DFT results

| formula | space group | method | computed least direct gap [eV] |
|---|---|---|---|
| BaMo2O5(SeO3)2 | No. 36 | r²SCAN | 2.85 |
| CuMnVO4 | No. 63 | r²SCAN | 1.36 |